Simulation summary

* oxidation of the Ge–Ge bond in the Ge model cluster Ge(GeH3)3-GeH3 by aqueous H2O2, oxidation by a one-step mechanism, 1 mol dm⁻³ etchant, 3 explicit water molecules added: ωB97M-V/SMD//B3LYP-D4 (remark: this method missed its lab check; the change with temperature is unreliable; B3LYP-D4 and ωB97M-V disagree, so the saddle may be misplaced; probably too high, as this functional overestimates saddles with a long O-O bond; ωB97M-V's barriers for Ge and SiGe are far above those from measured etch rates) ΔG‡(80 °C, largest rise from reactants or any earlier minimum) 190.6 kJ/mol, log10 of the per-bond transition state theory rate in s⁻¹ at 80 °C in 1 M etchant -15.3
* low-density amorphous InGaZnO4 (5.24 g/cm³), Ga atom (bonded to 4 O; 3.59 Å from the defect) at an O vacancy (charge 0; the missing O was bonded to 1 In, 1 Ga and 1 Zn; nearest metals Ga at 1.5 Å, Zn at 1.7 Å, In at 2.3 Å, Zn at 3.0 Å and Zn at 3.2 Å): HSE06 on r2SCAN geometries (remark: such values missed their lab check; a learned potential made the glass; the structure isn't a minimum in HSE06) ⁷¹Ga quadrupole coupling constant (C_Q) -15.1 MHz
* SiH2(NMe2)2 adsorbed on Ru(0001), with a quarter layer of O in hcp hollows (2×2), undissociated, 0.99 molecules/nm²: r2SCAN+rVV10 (remark: at best metastable, as a reacted form is lower in r2SCAN+rVV10; a bond of the surface opens) shortest interfacial Si-Ru bond, adsorbate Si to substrate Ru 2.64 Å, shortest interfacial N-Ru bond, adsorbate N to substrate Ru 2.17 Å, shortest interfacial H-Ru bond, adsorbate H to substrate Ru 1.69 Å, shortest interfacial Si-O bond, adsorbate Si to substrate O 1.65 Å, largest change in Si-N bond length on adsorption 0.250 Å, largest change in Si-H bond length on adsorption 0.236 Å
* In-Ga-Zn oxide (amorphous, 1:1:2 metal atomic ratio), O atom (neighbours Ga at 1.89 Å (which has 3 O), Zn at 1.98 Å (4 O), Zn at 2.07 Å (4 O), In at 2.27 Å (6 O); 2.43 Å from the defect) at an O vacancy (charge 0; the missing O was bonded to 2 Ga and 1 Zn; nearest metals Ga at 1.4 Å, Ga at 1.4 Å, Zn at 2.1 Å, In at 3.1 Å and Zn at 3.2 Å), broadened by 1 eV, energy scale aligned to the experimental peak of ZnO: r2SCAN with half a core hole (remark: such values missed their lab check; a learned potential made the glass) oxygen K-edge photoabsorption onset (defined by σ reaching 0.25 Mb) 531.94 eV, centre of gravity of the oxygen K-edge X-ray absorption spectrum over 528–548 eV 538.76 eV, photon energy of the 1st of 3 absorption maxima at the oxygen K edge 534.0 eV, O K-edge photoabsorption peak location (no. 2 of 3) 536.1 eV, O K-edge XAS peak energy E_peak (3rd of 3) 544.4 eV
* polar orthorhombic HfO2 (space group 29) with cation-site Ba at 3.12% and compensating O vacancies on 1.56% of the O sublattice, (111) film with εxx = εyy = -1% in the film plane, one quasirandom Hf31BaO63 supercell, monodomain, index 1 for the long axis, index 3 for the polarization direction relative to fluorite: r2SCAN+rVV10 (remark: not checked against measurements) d33,eff of a clamped film along the film normal -2.68 pm/V
* a-SiO2 functionalized with OH at 4.1 groups/nm², surface O atom (bonded to Si, and to C of the adsorbate; 2.2 Å below the adsorbate-free surface's top heavy atom) beside reacted MeCHO (inserted into a surface Si-O bond), adsorbed at an areal density of 0.69/nm²: PBEsol ΔSCF on r2SCAN+rVV10 geometries (remark: its lab check passed, but had no case like this; one small patch, and a learned potential made the glass; the surface is metastable, as it has a lower form; other products may be lower) O 1s XPS binding energy referred to the vacuum level of the surface before adsorption and calibrated to a single measured peak 538.18 eV, O 1s chemical shift referenced to the substrate's own O 1s line 0.02 eV
* SiH2(NMe2)2 adsorbed on amorphous HfO2 with 6.7 OH per nm², undissociated, 0.84 molecules/nm²: r2SCAN+rVV10 (remark: one small patch, and a learned potential made the glass) Q_Bader(adsorbate), net 0.02 e, E_vac(after adsorption) − E_vac(before adsorption) -0.20 eV
* layer of atomic H on the Si-terminated C54-TiSi2(111) surface, axes a < b < c, 10.3 H atoms/nm²: RPBE on rescaled rev-vdW-DF2 geometries (remark: the same calculation in rev-vdW-DF2 missed its lab check on pure metals; the clean surface is partly reconstructed; the layer reconstructs the surface, and other reconstructions may be lower) mean adsorption energy per H atom (H taken from gaseous ½ H2, negative if exothermic) -0.04 eV
* Si-terminated HfSi(210) (lattice constants b < c < a) with adsorbed SiH2Cl: optB88-vdW//rev-vdW-DF2 (remark: the same calculation in rev-vdW-DF2 missed its lab check) formation energy w.r.t. SiH4(g) + HCl(g) + H2(g) -2.07 eV
* clean (10-10) surface of wurtzite ZnO, Hf atom (in C6H18HfN3; bonded to 3 N, and to 2 O of the surface) of the adsorbed product of the step Hf(NMe2)4 → Hf(NMe2)3* + NMe2*, adsorbed at an areal density of 0.75/nm²: r2SCAN ΔSCF on r2SCAN+rVV10 geometries (remark: not checked against measurements; the product may have lower forms; less sure for a transition metal in a compound) XPS chemical shift of Hf 4f7/2 with respect to Hf bonded to 4 N in TDMAHf vapor 1.02 eV, initial-state part of the Hf 4f7/2 shift (relative to Hf bonded to 4 N in gaseous Hf(NMe2)4) 2.07 eV, final-state (screening) part of the Hf 4f7/2 shift (relative to Hf bonded to 4 N in gaseous Hf(NMe2)4) -1.05 eV
* the reaction Ta(C2H4)F4* → TaF4* + C2H4* on Al-terminated Al3Ta(110): harmonic transition-state theory on optB88-vdW//rev-vdW-DF2 (remark: the same calculation in rev-vdW-DF2 missed its lab check on barriers) log10(k1/s⁻¹), forward step, T = 200 °C 4.9, log10(k1/s⁻¹), forward step, T = 300 °C 6.6, log10(k1/s⁻¹), forward step, T = 400 °C 7.7, log10(k_rev/s⁻¹) at 300 °C, per site at unit coverages 8.5
* aqueous [Cu(C3H4N2)(OH)], linear, singlet, ligand bound by 1 ring N, protonated at ring N; ligand, in any protonation state: pyrazole: ωB97M-V/SMD//B3LYP-D4 with no outer waters Wiberg bond order of the Cu–N(ring) bond 0.28, copper–hydroxo Wiberg bond order (WBO) 0.30